Computed values

With r2SCAN+U, we obtain for CeLuPaO6 in P-3m1 a modulus of rigidity of 67 GPa and a Young's modulus (Y) of 178 GPa.
With HSE06, we obtain for Li2O2·2H2O in Immm a calculated E_g (direct) of 5.18 eV.
With PBEsol+DMFT at 600 K, paramagnetic, we obtain for CoO (cobalt monoxide) in Pm-3n (double counting: following, kelvin: 600) a paramagnetic DFT+DMFT gap of 2.7 eV, a largest PM-state long-lived site magnetic moment along one axis calculated with DMFT of 2.9 μ_B and a maximum DMFT instantaneous local moment √⟨m_z²⟩ of 2.90 μ_B.
Calculations on Ba3GeWO8 in R3m with an optimally tuned hybrid (PBE-based, with a spin-orbit correction) yield a calculated E_g^dir − E_g (optimally tuned hybrid) of 0.02 eV.
With PBE0, we obtain for MgBeO2 in I-42d a calculated E_g (direct) of 7.27 eV, a theoretical density of 3.01 g/cc and a formation energy ΔE_cp relative to the most competing phases of 142 meV atom⁻¹.
With r2SCAN, we obtain for KBF4 (potassium fluoroborate) in R3m a theoretical density of 2.49 g/cc, a formation energy ΔE_cp relative to the most competing phases of 31 meV atom⁻¹ and a cohesive energy of 4.98 eV atom⁻¹. Measurements on KBF4 (Pnma) find a density of 2.55 g/cm³ (298 K).
Calculations on AgYTe2 in P-3m1 with r2SCAN+rVV10 yield a net magnetization of 0.0 μB per atom.
With r2SCAN, we obtain for Li3CuSiO4 in Fmm2 a net magnetization of 0.0 μB per atom.
With LDA, by a search for non-collinear orders, we obtain for Mn2IrGe in P4/mmm a net moment μ_net with unconstrained spin directions of 2.45 μB per formula unit.
With DD-r2SCANH with spin-orbit coupling, we obtain for Ag2MgSiSe4 in I-42m a calculated band gap of 2.2 eV.
With r2SCAN+U, we obtain for FeO (ferrous oxide) in C2/c a net magnetization of 0.0 μB per atom.
With r2SCAN, we obtain for Li2NiO2 in Immm a net magnetization of 0.0 μB per atom.
With r2SCANh, we obtain for NdCrOS in R-3m a volume of 18 Å3/atom.
With r2SCAN, we obtain for CaBe3O4 in P-62c a volume of 10 Å3/atom.
With r2SCAN, we obtain for KCuZnS2 in I-4m2 a theoretical density of 3.86 g/cc and a cohesive energy of 3.33 eV atom⁻¹. In the lab, KCuZnS2 (tetragonal, I4/mmm) shows a density of 3.78 g/cm³ (calculated from X-ray cell).
With r2SCAN, we obtain for K3Au3BiSb in R3m a ΔE_f of -0.5 eV atom⁻¹.
Calculations on LaPt2Pb in P6_3/mmc with r2SCAN yield a volume of 23 Å3/atom.
Calculations on Na3Ni11Co3O28 in P1 with r2SCAN+rVV10 yield a B_0 of 92 GPa.
With PBE, we obtain for RbTlO2 in R-3m a calculated E_g (direct) of 0.96 eV.
Calculations on Cs2KCd3P3 in P4/nmm with HSE06 yield a calculated E_g (direct) of 1.02 eV.
With r2SCAN, we obtain for Sr2Rh9B6 in P6/mmm a net magnetization of 0.0 μB per atom.
Calculations on BaNiP2 in Cmcm with r2SCAN yield a net magnetization of 0.0 μB per atom.
With PBE force theorem, Monte Carlo, we obtain for Fe7ZnC in I-4m2 (transition: Curie) a Curie temperature T_C from force-theorem exchange parameters of 1144 K.
With r2SCAN, we obtain for CaLa2TaSb5 in Cmcm a volume of 28 Å3/atom.
With r2SCAN, we obtain for Cs2MnGaH6 in P-3m1 a volume of 16 Å3/atom.
With r2SCAN, we obtain for LiCaBO3 in P-6 a ΔE_f of -2.8 eV atom⁻¹.
Calculations on the (0001) surface of Cs2CaS2 in R-3m with r2SCAN+rVV10 yield an E_surf of 0.1 J/m².
Calculations on OH2I2 in Cm with r2SCAN+D4 yield a theoretical density of 3.43 g/cc and a formation energy ΔE_cp relative to the most competing phases of 95 meV atom⁻¹.
Calculations on RbFeOF2 in Ima2 with r2SCAN+U yield a theoretical density of 4.64 g/cc.
Calculations on Ni19O21 in C2/m with r2SCAN+U yield a volume of 9 Å3/atom.
Calculations on TlCuTe in Pnma with r2SCAN+rVV10 yield a B_0 of 51 GPa.
With r2SCAN, we obtain for Sr2Al2O5 in Ima2 a volume of 12 Å3/atom.